compound, space group, functional, average Ba vibrational frequency ωav [cm⁻¹], average Ca vibrational frequency ωav [cm⁻¹], average Fe vibrational frequency ωav [cm⁻¹], average O vibrational frequency ωav [cm⁻¹]
Ba₂CaFeO₆, Fm3̄m, r2SCAN+U, 92, 246, 281, 351